Compound & Symmetry & System & Theory & Surface energy per unit area [J/m²] \\
\hline
Bi5Ti2O12 & C2/m & (001) surface & r²SCAN & 0.30 \\
orthorhombic Sn4AuRb3 & No. 59 & (010) slab & r2SCAN+rVV10 & 0.30 \\
orthorhombic AlReSc & No. 74 & (013) slab & r²SCAN & 2.05 \\
cubic Co4MnNb & No. 216 & (110) slab & r²SCAN & 2.65 \\